crystal, system, functional, remark, E(pre-reaction complex) − E(surface) − E(gas-phase reactant) [eV], ΔE from infinitely separated reactants to infinitely separated products [eV], "reaction energy ΔE from non-interacting reactants to adsorbed products, desorption not included [eV]", desorption energy E_des of the gaseous product [eV]
"hydroxylated α-cristobalite SiO2(101) (single silanols, 4.9 OH/nm²)", "reaction O-Pd(acac)* + H2 → O-PdH* + Hacac (co-reactant's ligand exchange; following O-H* + Pd(acac)2 → O-Pd(acac)* + Hacac; the grafted Pd is bonded to one O and one OH of the surface), 1.63 nm² surface cell", HSE06-D3(BJ)//r2SCAN+rVV10, not checked against measurements, -0.09, 1.05, 0.01, 1.04